DFT results

Compound & Space group & Functional & Remark & ΔE vs. P-4m2 order [meV/atom] \\
\hline
Al2PAs & F-43m & revPBE & doubtful: it includes the strain energy of another functional's geometry & 1.578 \\
AlGaP2 & R3m & revPBE & doubtful: it includes the strain energy of another functional's geometry & -0.659 \\